We ran r2SCAN+U and HSE06 on WCoSr2O6 in P-1 and found that its ν of the strongest IR band is 610 cm^-1, its IR intensity of the most intense mode is 1409 km/mol, its total IR intensity is 10242 km/mol and its highest polar LO phonon frequency is 766 cm^-1.